Computed values

* lithium scandium telluride LiScTe₂ (P3m1): HSE06 theoretical minimum direct energy gap 2.195 eV, harmonic mean of the directional hole effective masses 0.299 m_e
* InGaAlAs3 (Imm2), on the lattice of InGaAlP3: DD-r²SCANH theoretical minimum direct energy gap 2.083 eV
* lead zinc telluride PbZn₂Te₃ (Imm2): GAM theoretical minimum direct energy gap 1.484 eV
* CuK₄TlO₂S (P4/mmm): HSE06 theoretical minimum direct energy gap 2.617 eV